Computed values

* B3 AlSb, temperature: 300, mass of: Al, mass: 69.7: Boltzmann equation in r2SCAN+rVV10, with Al's mass set to 69.7 share of the lattice thermal conductivity that is tunnelling between modes at 300 K by the Boltzmann equation in r2SCAN, with one element's mass changed 0.44 %, share of the heat-carrying phonons' scattering that is by four-phonon collisions at 300 K by the Boltzmann equation in r2SCAN, with one element's mass changed 29.0 %, free path beyond which half of the heat is carried at 300 K by the Boltzmann equation in r2SCAN, with one element's mass changed 1169.1 nm, lattice thermal conductivity along a at 300 K by the Boltzmann equation in r2SCAN, with one element's mass changed 52.94 W/(m K), lattice thermal conductivity along b at 300 K by the Boltzmann equation in r2SCAN, with one element's mass changed 52.94 W/(m K), lattice thermal conductivity along c at 300 K by the Boltzmann equation in r2SCAN, with one element's mass changed 52.94 W/(m K)